DFT results

tetragonal Ca-Co-Ga compound CaCoGa (P4/nmm, #129)
functional: r²SCAN
resistivity–mean free path product along the worst axis: 114 ×10⁻¹⁶ Ω m²

monoclinic Mg-Ga compound Mg₅Ga₄ (C2/m, #12)
functional: r²SCAN
Ga 4s orbital occupancy per atom: 1.4
band center ε_4s − EF of occupied Ga states: -6.33 eV
Ga 4p orbital occupancy per atom: 3.1
band center ε_4p − EF of occupied Ga states: -2.72 eV